Q: What does DFT-PBE give for Ge5Sn (R32)?
A: The mean density of states in a window of roughly ±0.2 eV centred on EF is 0.500 states/eV per atom.

Task: estimate the DFT-r2SCAN result for Fe2Co3Pt3 (Fmmm).
Answer: E_form -0.22 eV/atom